1. Cs2HoTmO4 in P-3m1: r2SCAN shifted to the HSE06 gap refractive index at 589 nm (across c) 1.97, refractive index at 589 nm (along c) 1.93
2. SrGa4Te7 in Pmn2_1, #31: r2SCAN+rVV10 shifted to the HSE06 gap refractive index at 589 nm (along a) 3.50, refractive index at 589 nm (along b) 3.37, refractive index at 589 nm (along c) 3.29
3. KAuCl2 in R-3m, #166: r2SCAN+rVV10 shifted to the HSE06 gap refractive index at 589 nm (across c) 1.79, refractive index at 589 nm (along c) 2.03
4. CuMnScSe3 in P2_1/m, #11: r2SCAN shifted to the HSE06 gap refractive index at 589 nm (at 28° from c) 3.39, refractive index at 589 nm (along b) 3.55, refractive index at 589 nm (at 39° from a) 3.56
5. Cs2PbBrCl3 in I4mm, #107: r2SCAN+rVV10 shifted to the HSE06 gap refractive index at 589 nm (across c) 1.89, refractive index at 589 nm (along c) 1.85
6. CsKPb2Cl6 in R3, #146: r2SCAN shifted to the HSE06 gap+SOC refractive index at 589 nm (across c) 2.04, refractive index at 589 nm (along c) 2.01
7. Li4MnSn2Se7 in Cc, #9: r2SCAN+rVV10 shifted to the HSE06 gap refractive index at 589 nm (along b) 2.50, refractive index at 589 nm (at 10° from c) 2.52, refractive index at 589 nm (nearly perpendicular to the bc plane) 2.54
8. C5H6N10O in P-1, #2: r2SCAN+rVV10 shifted to the HSE06 gap refractive index at 589 nm (at 42° from b) 1.54, refractive index at 589 nm (nearly perpendicular to the bc plane) 1.98, refractive index at 589 nm (at 24° from c) 2.18
9. C10H18N2O2 in P-1, #2: r2SCAN+rVV10 shifted to the HSE06 gap refractive index at 589 nm (at 44° from b) 1.54, refractive index at 589 nm (at 29° from a) 1.60, refractive index at 589 nm (at 49° from c) 1.72
10. Cs3ScSb2 in Ibam: r2SCAN+rVV10 shifted to the HSE06 gap refractive index at 589 nm (along a) 3.36, refractive index at 589 nm (along b) 3.34, refractive index at 589 nm (along c) 3.13
11. ordered SnSe0.5S1.5 in Pm, #6: r2SCAN+rVV10 shifted to the HSE06 gap refractive index at 589 nm (nearly perpendicular to the bc plane) 2.99, refractive index at 589 nm (at 6° from c) 3.06, refractive index at 589 nm (along b) 3.08
12. RbNi4(PO4)3 in Pnnm, #58: r2SCAN+U shifted to the HSE06 gap refractive index at 589 nm (along a) 1.74, refractive index at 589 nm (along b) 1.72, refractive index at 589 nm (along c) 1.74
13. MgGe2O5 in P-1: r2SCAN shifted to the HSE06 gap refractive index at 589 nm (at 50° from b) 1.82, refractive index at 589 nm (at 51° from c) 1.85, refractive index at 589 nm (at 48° from c) 1.87
14. AgPt2Se3 in P-3m1, #164: r2SCAN shifted to the HSE06 gap refractive index at 589 nm (across c) 3.61, refractive index at 589 nm (along c) 4.05
15. Tl2SrCdCl6 in R-3, #148: r2SCAN+rVV10 shifted to the HSE06 gap refractive index at 589 nm (across c) 1.91, refractive index at 589 nm (along c) 1.88
16. NaSrAlF6 in Pna2_1, #33: r2SCAN shifted to the HSE06 gap refractive index at 589 nm (along a) 1.40, refractive index at 589 nm (along b) 1.41, refractive index at 589 nm (along c) 1.41
17. C12H18N2Zn in P-1, #2: r2SCAN+rVV10 shifted to the HSE06 gap refractive index at 589 nm (at 41° from b) 1.64, refractive index at 589 nm (at 50° from a) 1.82, refractive index at 589 nm (at 28° from c) 1.95
18. Na4(SeO4)2·3H2O in Fdd2, #43: r2SCAN shifted to the HSE06 gap refractive index at 589 nm (along a) 1.58, refractive index at 589 nm (along b) 1.58, refractive index at 589 nm (along c) 1.57
19. Bi24V2O41 in P222, #16: r2SCAN shifted to the HSE06 gap+SOC refractive index at 589 nm (along a) 2.51, refractive index at 589 nm (along b) 2.57, refractive index at 589 nm (along c) 2.48
20. Cs2Pb(OH)6 in R-3, #148: r2SCAN shifted to the HSE06 gap refractive index at 589 nm (across c) 1.73, refractive index at 589 nm (along c) 1.74
21. KCr5Se8 in C2/m, #12: r2SCAN shifted to the HSE06 gap refractive index at 589 nm (at 18° from c) 2.91, refractive index at 589 nm (along b) 3.38, refractive index at 589 nm (at 34° from a) 3.64
22. Mn3Cr(PO4)6 in R3, #146: r2SCAN+U shifted to the HSE06 gap refractive index at 589 nm (across c) 1.41, refractive index at 589 nm (along c) 1.50
23. RbAgInF6 in C2: r2SCAN shifted to the HSE06 gap refractive index at 589 nm (at 37° from c) 1.41, refractive index at 589 nm (at 39° from a) 1.51, refractive index at 589 nm (along b) 1.55
24. Ag2ZnSiS4 in Pc, #7: r2SCAN shifted to the HSE06 gap refractive index at 589 nm (along b) 2.45, refractive index at 589 nm (nearly perpendicular to the ab plane) 2.48, refractive index at 589 nm (at 3° from a) 2.50
25. caesium guanidinate (CH4CsN3) in Pnma, #62: r2SCAN+rVV10 shifted to the HSE06 gap refractive index at 589 nm (along a) 1.73, refractive index at 589 nm (along b) 1.87, refractive index at 589 nm (along c) 1.74
26. K3YU2Se6 in C2/m, #12: r2SCAN+rVV10 shifted to the HSE06 gap refractive index at 589 nm (at 19° from b) 2.10, refractive index at 589 nm (at 23° from a) 2.30, refractive index at 589 nm (at 6° from c) 2.23
27. KCdPuBr6 in P-31c, #163: r2SCAN+rVV10 shifted to the HSE06 gap refractive index at 589 nm (across c) 1.77, refractive index at 589 nm (along c) 1.74
28. TlBa2PaO6 in C2/m, #12: r2SCAN shifted to the HSE06 gap refractive index at 589 nm (along b) 2.12, refractive index at 589 nm (nearly perpendicular to the bc plane) 2.12, refractive index at 589 nm (at 4° from c) 2.14
29. TlLa2ScO6 in P2_1/c, #14: r2SCAN shifted to the HSE06 gap refractive index at 589 nm (perpendicular to the ab plane) 2.13, refractive index at 589 nm (along b) 2.18, refractive index at 589 nm (along a) 2.18
30. C20H20Cu5N6O14 in P-1, #2: r2SCAN+rVV10 shifted to the HSE06 gap refractive index at 589 nm (at 58° from b) 1.56, refractive index at 589 nm (at 29° from c) 1.88, refractive index at 589 nm (at 32° from a) 1.89
31. Rb2PbBr3Cl in Immm, #71: r2SCAN shifted to the HSE06 gap+SOC refractive index at 589 nm (along a) 2.09, refractive index at 589 nm (along b) 2.42, refractive index at 589 nm (along c) 1.95
32. Li2AgSbS4 in I-4, #82: r2SCAN shifted to the HSE06 gap refractive index at 589 nm (across c) 2.41, refractive index at 589 nm (along c) 2.53